{"formula": "CO2 adsorbate on Mo(111)", "xc": "detailed balance with unit sticking on r²SCAN+rVV10//rev-vdW-DF2", "remark": "the same calculation in rev-vdW-DF2 missed its lab check on binding energies", "log10 of the desorption rate constant in s⁻¹ at 200 °C": -7.4, "log10 of the desorption rate constant in s⁻¹ at 300 °C": -3.3, "log10 of the desorption rate constant in s⁻¹ at 400 °C": -0.4}
{"formula": "O2 adsorbate on Ru(10-15)", "xc": "detailed balance with unit sticking on RPBE//rev-vdW-DF2", "remark": "the same calculation in rev-vdW-DF2 missed its lab check on binding energies; some starts fell apart, so it may be short-lived", "log10 of the desorption rate constant in s⁻¹ at 200 °C": -7.0, "log10 of the desorption rate constant in s⁻¹ at 300 °C": -3.0, "log10 of the desorption rate constant in s⁻¹ at 400 °C": -0.2}
{"formula": "MoOI adsorbed on Si-terminated hexagonal MoSi2(10-11)", "xc": "detailed balance with unit sticking on optB88-vdW//rev-vdW-DF2", "remark": "the same calculation in rev-vdW-DF2 missed its lab check on binding energies", "log10 of the desorption rate constant in s⁻¹ at 200 °C": -40.2, "log10 of the desorption rate constant in s⁻¹ at 300 °C": -29.9, "log10 of the desorption rate constant in s⁻¹ at 400 °C": -22.6}
{"formula": "cyclopentadiene (C5H6) on the mixed Ni/Si termination of NiSi(111)", "xc": "detailed balance with unit sticking on r²SCAN+rVV10//rev-vdW-DF2", "remark": "the same calculation in rev-vdW-DF2 missed its lab check on binding energies", "log10 of the desorption rate constant in s⁻¹ at 200 °C": -4.9, "log10 of the desorption rate constant in s⁻¹ at 300 °C": -0.7, "log10 of the desorption rate constant in s⁻¹ at 400 °C": 2.2}
{"formula": "BF3 adsorbate on Ir(211)", "xc": "detailed balance with unit sticking on r²SCAN+rVV10//rev-vdW-DF2", "remark": "the same calculation in rev-vdW-DF2 missed its lab check on binding energies", "log10 of the desorption rate constant in s⁻¹ at 200 °C": 11.1, "log10 of the desorption rate constant in s⁻¹ at 300 °C": 11.6, "log10 of the desorption rate constant in s⁻¹ at 400 °C": 11.9}